{"formula": "MnRh2SeO8", "sg": "P2/m", "case": "on the lattice of MnRh2TeO8", "xc": "r2SCAN", "net spin moment [μ_B/atom]": 0.26}
{"formula": "FeO6Sr2Zn", "sg": "Fm-3m, no. 225", "xc": "HSE06", "net spin moment [μ_B/atom]": 0.40}
{"formula": "Sc2CoAl", "sg": "P4/mmm", "xc": "r2SCAN", "net spin moment [μ_B/atom]": 0.20}
{"formula": "GdIn2", "sg": "P6/mmm", "xc": "SCAN+rVV10", "net spin moment [μ_B/atom]": 2.45}
{"formula": "FeLuNO", "sg": "P4/mmm, no. 123", "case": "up-up-down-down spin configuration", "xc": "PBEsol", "net spin moment [μ_B/atom]": 0.00}
{"formula": "Mo3S2Se6V", "sg": "P3m1, no. 156", "case": "at the lattice parameters of Hf3VS2Se6", "xc": "rev-vdW-DF2", "net spin moment [μ_B/atom]": 0.09}
{"formula": "Ac2FeNaSe6", "sg": "Fm-3m, no. 225", "xc": "LDA (VWN)", "net spin moment [μ_B/atom]": 0.23}
{"formula": "CsCl-type AsNp", "sg": "Pm-3m, no. 221", "xc": "rVV10", "net spin moment [μ_B/atom]": 1.98}
{"formula": "C4H12Cl2CuN20", "sg": "P4nc", "xc": "PBEsol+SOC", "net spin moment [μ_B/atom]": 0.03}
{"formula": "CoCu5Pt4", "sg": "C2/m, no. 12", "xc": "LDA+SOC", "net spin moment [μ_B/atom]": 0.25}
{"formula": "Al2MnO6Ti", "sg": "R3, no. 146", "xc": "HISS", "remark": "not the ground state", "net spin moment [μ_B/atom]": 0.50}
{"formula": "NaO3Ru", "sg": "P21/m, no. 11", "xc": "AM05", "net spin moment [μ_B/atom]": 0.20}
{"formula": "Fe5Mn2Pd", "sg": "Imm2, no. 44", "xc": "HSE06", "remark": "not the ground state; doubtful: the run may have ended in a false, metastable or unconverged electronic or spin state", "net spin moment [μ_B/atom]": 1.89}
{"formula": "NiPd4", "sg": "I4/mmm, no. 139", "xc": "HISS", "net spin moment [μ_B/atom]": 0.50}
{"formula": "GdH2I4La", "sg": "C2/m, no. 12", "xc": "r2SCAN+D3(BJ)", "net spin moment [μ_B/atom]": 0.88}
{"formula": "Co4Ge6Mn", "sg": "I-42m, no. 121", "xc": "PBEsol", "net spin moment [μ_B/atom]": 0.41}
{"formula": "D019 Co3Pt", "sg": "P63/mmc", "case": "spins parallel", "xc": "WC", "net spin moment [μ_B/atom]": 1.43}
{"formula": "AgEuFSe", "sg": "P4/nmm, no. 129", "xc": "r2SCAN", "net spin moment [μ_B/atom]": 1.75}
{"formula": "AgINi2O6", "sg": "R3, no. 146", "case": "biaxially strained by +2% in the (0001) plane", "xc": "GAM", "remark": "not the ground state", "net spin moment [μ_B/atom]": 0.40}
{"formula": "GaHgMn2", "sg": "P4/mmm, no. 123", "case": "at the lattice parameters of Mn2ZnGa", "xc": "PBEsol", "net spin moment [μ_B/atom]": 1.24}
{"formula": "Co2InY", "sg": "P63/mmc, no. 194", "xc": "LDA", "net spin moment [μ_B/atom]": 0.37}
{"formula": "Co3Cu", "sg": "P-6m2", "case": "-0.8% biaxial strain in the (0001) plane", "xc": "rSCAN", "net spin moment [μ_B/atom]": 1.30}
{"formula": "Fe4Ga2Ni", "sg": "R-3m, no. 166", "case": "biaxially strained by +1.5% in the (0001) plane", "xc": "r2SCAN", "net spin moment [μ_B/atom]": 1.46}
{"formula": "FeO4P", "sg": "C2, no. 5", "xc": "PBEsol+SOC", "net spin moment [μ_B/atom]": 0.00}